First-principles data

Within r²SCAN+rVV10 + harmonic transition-state theory on rescaled rev-vdW-DF2 geometries and vibrations, outward transport of fluorine atoms at the NiSi2 (111) facet terminated by silicon (F coverage 5.9 nm⁻² (3 per cell), least strongly bound atom, lowest-energy site at depth 2.58–5.16 Å → lowest-energy subsurface site at depth ≤ 2.58 Å, others stay on the surface) (remark: not checked against measurements; a whole plane shifted sideways, so it may depend on the slab's size) is found to have a log10 of the rate constant in s⁻¹ (200 °C) of 4.1, a log10 of the rate constant in s⁻¹ (300 °C) of 5.5 and a log10 of the rate constant in s⁻¹ (400 °C) of 6.5.

Within RPBE + harmonic transition-state theory on rescaled rev-vdW-DF2 geometries and vibrations, bulkward diffusion of B at C54-phase TiSi2(131) (Si/Ti termination) (Miller indices for a < b < c, boron at 1.4 atoms/nm², surface-to-subsurface, from the lowest-energy surface site to the lowest-energy site 0–2.15 Å deep) (remark: not checked against measurements; a lower minimum on the outer side makes the barrier from there higher; the saddle leads to a state with a displaced host atom) is found to have a log10 of the rate constant in s⁻¹ (200 °C) of 8.6, a log10 of the rate constant in s⁻¹ (300 °C) of 9.4 and a log10 of the rate constant in s⁻¹ (400 °C) of 9.9.

Within transition-state theory on r²SCAN+rVV10, the reaction Si-C + H2S → Si-SH + H-C of one molecule with one Si-C bond in hydrogenated amorphous silicon carbide (SiC:H) with 42% H (modelled as Si40C44H60) (at one 1.86 Å bond picked as typical, with the attacked Si bonded to 1 H and 3 C, and the leaving C to 4 Si at angles of 95°, 104° and 109° to the bond) (remark: not checked against measurements; the glass is a bond-switching model; may be several orders of magnitude too high; no tunnelling or back reaction) is found to have a log10 of the rate constant in s⁻¹ (once the molecule is beside the bond, 25 °C) of -32.4 and a log10 of the rate per bond in s⁻¹ (in equilibrium with the gas at 1 bar, 25 °C) of -50.2.

O diffusion into the Ru(10-11) surface (most weakly bound O adatom at a coverage of 4.5 atoms/nm² (3 per cell), the rest remaining adsorbed, from its most stable surface site to its most stable subsurface site within 2.15 Å of the surface) was studied in rev-vdW-DF2 + harmonic transition-state theory (remark: not checked against measurements), where its log10 of the rate constant in s⁻¹ (200 °C) equals -20.0, its log10 of the rate constant in s⁻¹ (300 °C) equals -14.3 and its log10 of the rate constant in s⁻¹ (400 °C) equals -10.3.

Within transition-state theory on ωB97M(2)//PBE0-D3(BJ) with Lindemann falloff, the gas-phase reaction CH3CH2N(CH3)CH3 → HN(CH3)2 + C2H4 (remark: the same calculation in ωB97M-V missed its lab check on main-group rates) is found to have a log10 of the rate constant in s⁻¹ (300 °C, in 100 Pa of N2) of -11.7.

inward C transport at the spin-polarized, ferromagnetic Co(0001) surface (C coverage 2.1 atoms/nm², from the most stable surface site to the most stable subsurface site up to 2.15 Å deep) was studied in BEEF-vdW + harmonic transition-state theory on rescaled rev-vdW-DF2 geometries and vibrations (remark: the same calculation in rev-vdW-DF2 missed its lab check), where its log10 of the rate constant in s⁻¹ (200 °C) equals 0.9, its log10 of the rate constant in s⁻¹ (300 °C) equals 3.0 and its log10 of the rate constant in s⁻¹ (400 °C) equals 4.5.

outward transport of nitrogen atoms at the Al3Ta (110) facet terminated by aluminum (N coverage 4.3 nm⁻² (3 per cell), least strongly bound atom, lowest-energy site at depth 2.15–5 Å → lowest-energy subsurface site at depth ≤ 2.15 Å, others stay on the surface) was studied in rev-vdW-DF2 + harmonic transition-state theory (remark: not checked against measurements), where its log10 of the rate constant in s⁻¹ (200 °C) equals 5.9, its log10 of the rate constant in s⁻¹ (300 °C) equals 7.1 and its log10 of the rate constant in s⁻¹ (400 °C) equals 8.0.

Within transition-state theory on r²SCAN+rVV10, the reaction Si-C + HBr → Si-Br + H-C of one molecule with one Si-C bond in amorphous silicon oxycarbide with 9% C and no H (modelled as Si42C10O64) (at one 1.97 Å bond picked for a low product, with the attacked Si bonded to 3 O and 1 C, and the leaving C to 4 Si at angles of 100°, 110° and 111° to the bond) (remark: not checked against measurements; the glass is a bond-switching model; other bonds change too; may be several orders of magnitude too high; the highest of 2 saddles; a higher saddle may lie on the way; no tunnelling or back reaction) is found to have a log10 of the rate constant in s⁻¹ (once the molecule is beside the bond, 25 °C) of -20.6 and a log10 of the rate per bond in s⁻¹ (in equilibrium with the gas at 1 bar, 25 °C) of -20.9.

B out-diffusion at the Ni/Si-terminated NiSi(010) surface (axes b < a < c, 1.7 B atoms/nm², from its most stable site up to 2.15 Å deep to that on the surface) was studied in r²SCAN+rVV10 + harmonic transition-state theory on rescaled rev-vdW-DF2 geometries and vibrations (remark: not checked against measurements; a host atom moved far off its site; metastable, as a structure with a displaced host atom lies over 1 eV lower), where its log10 of the rate constant in s⁻¹ (200 °C) equals 8.5, its log10 of the rate constant in s⁻¹ (300 °C) equals 9.4 and its log10 of the rate constant in s⁻¹ (400 °C) equals 9.9.

Within BEEF-vdW + harmonic transition-state theory on rescaled rev-vdW-DF2 geometries and vibrations, outward migration of S at the γ-TiAl(110) surface with Al termination (indices of the four-atom cell, 1.5 S atoms/nm², from its most stable site up to 2.15 Å deep to that on the surface) (remark: not checked against measurements; metastable, as a structure with a displaced host atom lies lower; the saddle leads to a state with a displaced host atom) is found to have a log10 of the rate constant in s⁻¹ (200 °C) of 6.1, a log10 of the rate constant in s⁻¹ (300 °C) of 7.3 and a log10 of the rate constant in s⁻¹ (400 °C) of 8.2.

Within RPBE + harmonic transition-state theory on rescaled rev-vdW-DF2 geometries and vibrations, out-diffusion of carbon at the (111) face of molybdenum (1.9 C nm⁻², initial state: lowest-energy site 2.15–4.3 Å deep, final state: lowest-energy site ≤ 2.15 Å deep) (remark: the same calculation in rev-vdW-DF2 missed its lab check) is found to have a log10 of the rate constant in s⁻¹ (200 °C) of -3.7, a log10 of the rate constant in s⁻¹ (300 °C) of -0.8 and a log10 of the rate constant in s⁻¹ (400 °C) of 1.3.

outward diffusion of N at the stepped Ir(211) surface (the most weakly bound atom of an adsorbed layer of 5.5 N atoms/nm² (4 per cell), with the others left on the surface, from its most stable site 2.15 to 4.3 Å deep to that up to 2.15 Å deep) was studied in RPBE + harmonic transition-state theory on rescaled rev-vdW-DF2 geometries and vibrations (remark: not checked against measurements), where its log10 of the rate constant in s⁻¹ (200 °C) equals -3.5, its log10 of the rate constant in s⁻¹ (300 °C) equals -0.5 and its log10 of the rate constant in s⁻¹ (400 °C) equals 1.5.

N out-diffusion at the Al/Ru-terminated RuAl(110) surface (1.3 N nm⁻², initial state: lowest-energy site 2.15–4.3 Å deep, final state: lowest-energy site ≤ 2.15 Å deep) was studied in BEEF-vdW + harmonic transition-state theory on rescaled rev-vdW-DF2 geometries and vibrations (remark: not checked against measurements), where its log10 of the rate constant in s⁻¹ (200 °C) equals -0.7, its log10 of the rate constant in s⁻¹ (300 °C) equals 1.7 and its log10 of the rate constant in s⁻¹ (400 °C) equals 3.5.

The reaction Si-O + H2 → Si-H + H-O of one molecule with one Si-O bond in densified amorphous SiO2 (at one 1.62 Å bond picked as typical, with the attacked Si bonded to 4 O, and the leaving O to 2 Si at an angle of 137° to the bond) was studied in transition-state theory on r²SCAN+rVV10 (remark: not checked against measurements; the glass is a bond-switching model; may be several orders of magnitude too high; no tunnelling or back reaction), where its log10 of the rate constant in s⁻¹ (once the molecule is beside the bond, 25 °C) equals -27.3 and its log10 of the rate per bond in s⁻¹ (in equilibrium with the gas at 1 bar, 25 °C) equals -41.0.

Within BEEF-vdW + harmonic transition-state theory on rescaled rev-vdW-DF2 geometries and vibrations, migration of the N atom deeper into NiAl at its Al-terminated (100) surface (most weakly bound N adatom at a coverage of 10.6 atoms/nm² (7 per cell), the rest remaining adsorbed, from its most stable surface site to its most stable subsurface site within 2.15 Å of the surface) (remark: not checked against measurements) is found to have a log10 of the rate constant in s⁻¹ (200 °C) of -50.8, a log10 of the rate constant in s⁻¹ (300 °C) of -39.7 and a log10 of the rate constant in s⁻¹ (400 °C) of -31.8.

Within RPBE + harmonic transition-state theory on rescaled rev-vdW-DF2 geometries and vibrations, outward diffusion of O at the Si/Ti-terminated Ti5Si3(0001) surface (the most weakly bound atom of an adsorbed layer of 10.4 O atoms/nm² (5 per cell), with the others left on the surface, from its most stable site up to 2.15 Å deep to that on the surface) (remark: not checked against measurements; the saddle leads to a state with another adatom moved) is found to have a log10 of the rate constant in s⁻¹ (200 °C) of -9.4, a log10 of the rate constant in s⁻¹ (300 °C) of -5.6 and a log10 of the rate constant in s⁻¹ (400 °C) of -2.8.

The reaction Si-O + HBr → Si-Br + H-O of one molecule with one Si-O bond in non-crystalline SiOₓ of composition x = 1.75 (Si40O70 cell) (scission of a representative 1.62 Å bond, with 4 O around the attacked silicon and 2 Si subtending 127° at the leaving oxygen) was studied in transition-state theory on r²SCAN+rVV10 (remark: not checked against measurements; the glass is a bond-switching model; may be several orders of magnitude too high; rough, as the saddle's unstable mode wasn't resolved; the attacked bond doesn't fully break; no tunnelling or back reaction), where its log10 of the rate constant in s⁻¹ (once the molecule is beside the bond, 25 °C) equals -19.1 and its log10 of the rate per bond in s⁻¹ (in equilibrium with the gas at 1 bar, 25 °C) equals -24.6.

Within transition-state theory on r²SCAN+rVV10, the reaction Si-O + CH3OH → Si-OCH3 + H-O of one molecule with one Si-O bond in Si32P4O74 model of phosphosilicate glass with one phosphorus atom per eight silicon atoms (scission of a representative 1.61 Å bond, with 4 O around the attacked silicon and 2 Si subtending 162° at the leaving oxygen) (remark: not checked against measurements; the glass is a bond-switching model; may be several orders of magnitude too high; no tunnelling or back reaction) is found to have a log10 of the rate constant in s⁻¹ (once the molecule is beside the bond, 25 °C) of -22.7 and a log10 of the rate per bond in s⁻¹ (in equilibrium with the gas at 1 bar, 25 °C) of -22.9.

Within transition-state theory on r²SCAN+rVV10, the reaction In-O + H2 → In-H + H-O of one molecule with one In-O bond in vitreous InGaZnO4 (attack at In in 6-fold O coordination, breaking a typical 2.26 Å bond to O, which has 2 Zn and 2 In nearest neighbors and bond angles of 90°, 99° and 132° with that bond) (remark: not checked against measurements; a learned potential made the glass; may be several orders of magnitude too high; the search is unsure in glasses with a metal; reducing the cations instead may be far more favourable; no tunnelling or back reaction) is found to have a log10 of the rate constant in s⁻¹ (once the molecule is beside the bond, 25 °C) of 0.3 and a log10 of the rate per bond in s⁻¹ (in equilibrium with the gas at 1 bar, 25 °C) of -22.0.

out-diffusion of oxygen at the (100) face of copper (O_sub → O_ads between lowest-energy sites, starting depth ≤ 2.15 Å, weakest-bound of 3 adatoms per cell (5.1 nm⁻²), the rest coadsorbed) was studied in BEEF-vdW + harmonic transition-state theory on rescaled rev-vdW-DF2 geometries and vibrations (remark: not checked against measurements), where its log10 of the rate constant in s⁻¹ (200 °C) equals 8.5, its log10 of the rate constant in s⁻¹ (300 °C) equals 9.2 and its log10 of the rate constant in s⁻¹ (400 °C) equals 9.8.

out-diffusion of fluorine at the (100) face of rhodium (1.7 F atoms/nm², from the most stable site 2.15–4.3 Å below the surface to the most stable surface site) was studied in BEEF-vdW + harmonic transition-state theory on rescaled rev-vdW-DF2 geometries and vibrations (remark: not checked against measurements; the saddle leads to a state with a displaced host atom), where its log10 of the rate constant in s⁻¹ (200 °C) equals 13.0, its log10 of the rate constant in s⁻¹ (300 °C) equals 13.0 and its log10 of the rate constant in s⁻¹ (400 °C) equals 13.0.

migration of the P atom deeper into NbSi2 at its Si-terminated (10-12) surface (P coverage 1.0 atoms/nm², from the most stable surface site to the most stable subsurface site up to 2.15 Å deep) was studied in r²SCAN+rVV10 + harmonic transition-state theory on rescaled rev-vdW-DF2 geometries and vibrations (remark: not checked against measurements; the saddle leads to a state with a displaced host atom), where its log10 of the rate constant in s⁻¹ (200 °C) equals -27.9, its log10 of the rate constant in s⁻¹ (300 °C) equals -20.8 and its log10 of the rate constant in s⁻¹ (400 °C) equals -15.9.

The reaction Al-O + NH3 → Al-NH2 + H-O of one molecule with one Al-O bond in vitreous Al3O3N (at one 1.78 Å bond picked for a low transition state and for a low product, with the attacked Al bonded to 4 O and 1 N, and the leaving O to 3 Al at angles of 131° and 134° to the bond) was studied in transition-state theory on r²SCAN+rVV10 (remark: not checked against measurements; a learned potential made the glass; other bonds change too; may be several orders of magnitude too high; the search is unsure in glasses with a metal; includes the molecule's move from another atom, where it may react more easily; the attacked bond doesn't fully break; no tunnelling or back reaction), where its log10 of the rate constant in s⁻¹ (once the molecule is beside the bond, 25 °C) equals 2.9.

The reaction Si-O + H2S → Si-SH + H-O of one molecule with one Si-O bond in fluorosilicate glass (SiOF) with 7% F (modelled as Si36F8O68) (at one 1.61 Å bond picked as typical, with the attacked Si bonded to 4 O, and the leaving O to 2 Si at an angle of 168° to the bond) was studied in transition-state theory on r²SCAN+rVV10 (remark: not checked against measurements; the glass is a bond-switching model; may be several orders of magnitude too high; rough, as the saddle's unstable mode wasn't resolved; no tunnelling or back reaction), where its log10 of the rate constant in s⁻¹ (once the molecule is beside the bond, 25 °C) equals -22.0 and its log10 of the rate per bond in s⁻¹ (in equilibrium with the gas at 1 bar, 25 °C) equals -33.3.